r2SCAN+rVV10 run on tetragonal MoIn15Al16Sb32 [P-42m] finished: volume = 31.6 Å³/atom
r²SCAN run on cubic Mg12Cd4Se15 [I-43m] finished: volume = 26.2 Å³/atom
r²SCAN run on monoclinic RbZn3GaS5 [C2] finished: volume = 22.4 Å³/atom
HSE run on triclinic BiAs3O6 [P-1] finished: volume = 18.5 Å³/atom
r²SCAN run on tetragonal BaRhSi [P4/nmm] finished: volume = 28.2 Å³/atom
r2SCAN+rVV10 run on Mg2Cd3TeSe4 [I-4m2] finished: volume = 28.8 Å³/atom
r2SCAN+rVV10 run on BiIn2O3ClF2 [Pbcm] finished: volume = 14.6 Å³/atom
r²SCAN run on tetragonal BaYRu4As4 [P4/mmm] finished: volume = 19.5 Å³/atom
HSEsol run on Be4BPS4 [R3m] finished: volume = 13.5 Å³/atom
r²SCAN run on tetragonal TiCdAl2As4 [I-4] finished: volume = 24.4 Å³/atom
r²SCAN run on orthorhombic TiNiPd2 [Cmcm] finished: volume = 13.7 Å³/atom
r²SCAN run on trigonal Mg9W12(OH)2S24IBr9Cl6 [P3] finished: volume = 22.4 Å³/atom